Computed values

| Crystal | Symmetry | System | Theory | Remark | Result |
|---|---|---|---|---|---|
| EuRhPdAl9 | P-6m2 | - | PBEsol | - | energy of formation -0.45 eV per atom |
| Li2Mg | Fd-3m | +1% biaxial strain parallel to (001) | r2SCAN | - | calculated band gap 0.00 eV |
| SnNbCa2O6 | P4/mmm | - | SevenNet-0 (machine-learned potential) | without LO-TO splitting | top optical phonon 707 cm⁻¹ |
| BiSnFeSr | I4/mmm | keeping the SrFePbBi lattice | r2SCAN | - | net moment 0.00 μB per atom |
| GaVO4 | Cmmm | on the lattice of AlVO4 | AM05 | - | hole mass (harmonic mean over directions) 1.688 m_e |
| CuAgBr2 | P3m1 | +0.5% biaxial strain parallel to (0001) | PBE | - | lattice constant a 4.194 Å; lattice constant c 7.119 Å; density 5.071 g/cm³; mean distance to the nearest neighbour 2.537 Å; shortest distance from Cu to its first shell of neighbours 2.468 Å; longest distance from Cu to its first shell of neighbours 2.528 Å |
| WMg3S6 | Fm-3m | - | revPBE | - | density of states within about 0.2 eV of the Fermi level 0.534 states/eV per atom |
| AgBiPCl | Pmn21 | - | PBEsol | - | bulk modulus 43 GPa |
| CrTiCN | P4/mmm | - | PBEsol | not the ground state | volume 9.1 Å³ per atom |
| Ti2NbHfO8 | Pmmm | +1% biaxial strain parallel to (001) | r2SCAN | - | lattice constant a 3.081 Å; lattice constant b 6.718 Å; lattice constant c 6.649 Å; density 5.975 g/cm³; mean distance to the nearest neighbour 2.001 Å; shortest distance from O to its first shell of neighbours 1.965 Å |
| MoW2Ge3Si3 | Cm | +1.5% biaxial strain parallel to (001) | PBE | - | energy relative to the unstrained cell 8.607 meV/atom; mean in-plane stress, positive in tension 6.277 GPa |
| Heusler Pd2MnGe | - | - | WC | - | calculated band gap 0.00 eV |
| YSbO4 | I4_1/amd | - | PBEsol | - | elastic constant C33 283.8 GPa; elastic constant C44 51.61 GPa; Poisson's ratio (Hill average) 0.345; longitudinal speed of sound in a polycrystal 6.055 km/s; transverse speed of sound in a polycrystal 2.944 km/s; elastic Debye temperature 403.1 K |
| MgZn3S2Se2 | P3m1 | at 2 GPa | PBE+D3(BJ) | - | volume 21.1 Å³ per atom |
| TaZrAlC3 | C2/m | - | PBEsol | - | density of states within about 0.4 eV of the Fermi level 0.220 states/eV per atom |
| Al2SeS | Pmn2_1 | under uniaxial strain of +1.6% in the [100] direction, other dimensions fixed | PBE | - | mean distance to the nearest neighbour 2.395 Å; shortest distance from Se to its first shell of neighbours 2.460 Å; longest distance from Se to its first shell of neighbours 2.468 Å |